Formula & Symmetry & Functional & Volume per atom [A^3/atom] \\
\hline
Cs2NiCl5 & I4mm & PBEsol & 32 \\